First-principles data

Ta-Pt-Ni compound Ta<sub>4</sub>PtNi [P4/mcc], (101)-oriented surface, film 3.9 angstroms in thickness; r2SCAN; density of states within about 0.2 eV of the Fermi level: 1.122 states/eV per atom
La3Co2Ni4 [C2/m]; r2SCAN; density of states within about 0.2 eV of the Fermi level: 0.806 states/eV per atom
ScGaAl, (001) film, about 8 Å thick (on the ordered crystal's own axes); HSE06; calculated band gap: 0.00 eV
Mg-Hf-Ni compound MgHf<sub>2</sub>Ni<sub>2</sub>, (100) film, slab thickness of about 7 Å, indexed in the ordered cell, Hf atoms nearest the surface replaced with Sc; HSE06; density of states within about 0.2 eV of the Fermi level: 0.540 states/eV per atom
Y6BS5 [C2/m]; PBEsol; lowest optical phonon at the zone centre (negative if imaginary): 119.3 cm⁻¹
CaSO<sub>4</sub> [P6<sub>4</sub>22], substitutional Mg impurity at the Ca site, substitution level 1/6; HSE06 (remark: doubtful: it includes the strain energy of another functional's geometry); substitution energy: 2.37 eV
nickel silicide Ni<sub>3</sub>Si<sub>4</sub> [R-3m], substitutional Al impurity at the Si site (6-fold site), substitution level 1/16; HSE06; density of states within about 0.4 eV of the Fermi level: 0.242 states/eV per atom
indium gallium sulfide In<sub>7</sub>GaS<sub>8</sub> [Pm], substitutional Si impurity at the In site (site 5 of 5), x_Si = 14.3%; r2SCAN (remark: doubtful); lattice constant a: 4.193 Å